We ran a learned potential, quasi-harmonic to first order, on a structure that the potential relaxed and DFT didn't on CoFMn8Ni6O23 (#1) and found that its direction-averaged linear CTE at 300 K (MLIP) is 6.7 ×10⁻⁶ K⁻¹, its linear thermal expansivity α averaged over 300–1000 K with a machine-learned force field is 8.6 ×10⁻⁶ K⁻¹, its average Grüneisen parameter at 300 K from a machine-learning potential is 1.28 and its MLIP-predicted isochoric thermal pressure coefficient at 300 K is 4.11 MPa/K.